GGA-PBEsol gives LaY3N4 (lanthanum yttrium nitride) (Pm-3m) (remark: doubtful: it includes the strain energy of another functional's geometry) a mixing enthalpy with respect to Fm-3m LaN and Fm-3m YN of 71.35 meV per atom.